{"compound": "tetragonal Co4GeMn2Si", "space_group": "P4/mmm, tetragonal", "system": "-1% (001) biaxial strain", "method": "MACE-MPA-0 (machine-learned potential)", "volume [Å³/atom]": 11.3}
{"compound": "orthorhombic Cd3MgS2Se2", "space_group": "Cmmm, orthorhombic", "system": "uniaxially strained by -0.5% along [010]", "method": "LDA", "volume [Å³/atom]": 20.0}
{"compound": "isoferroplatinum (FePt3)", "system": "+1.6% biaxial strain in (001), no Poisson relaxation", "method": "LDA", "remark": "not the ground state; doubtful", "magnetocrystalline anisotropy (positive for an easy axis) [meV/atom]": -0.130, "magnetocrystalline anisotropy per volume (positive for an easy axis) [MJ/m³]": -1.444, "experimental value": "FePt3 (chemically disordered, Fm-3m): magnetic anisotropy constant = 0.006 MJ/m³ (film, uniaxial Ku, disordered by ion irradiation)"}
{"compound": "tetragonal O6Pb3Sc2", "space_group": "I4/mmm, tetragonal", "method": "HSE06", "volume [Å³/atom]": 15.4}